Simulation summary

When Mn(C₂H₅NO₂)(OH)(H₂O)₄²⁺ (aq) (octahedral, quintet, ligand bound by 1 carboxyl O, protonated at amine N; ligand, in any protonation state: glycinate) is calculated with ωB97M-V/SMD//B3LYP-D4 with no outer waters, the intrinsic atomic orbital charge on Mn is 1.70 e, the intrinsic atomic orbital charge on the glycinate ligand is 0.35 e, the mean intrinsic atomic orbital charge per water ligand is 0.11 e, the intrinsic atomic orbital charge on the hydroxide ligand is -0.47 e, the intrinsic atomic orbital charge on the most positive H is 0.443 e and the spin population on Mn is 3.87.

We ran ωB97M-V/SMD//B3LYP-D4 with no outer waters on [Mn(C₂H₈N₂)(OH)(H₂O)₂]+ in water (distorted trigonal bipyramidal, sextet, ligand bound by 2 amine N; ligand, in any protonation state: ethylenediamine) and found that its intrinsic atomic orbital charge on Mn is 1.41 e, its intrinsic atomic orbital charge on the ethylenediamine ligand is 0.23 e, its mean intrinsic atomic orbital charge per water ligand is 0.08 e, its intrinsic atomic orbital charge on the hydroxide ligand is -0.79 e, its intrinsic atomic orbital charge on the most positive H is 0.433 e and its spin population on Mn is 4.78.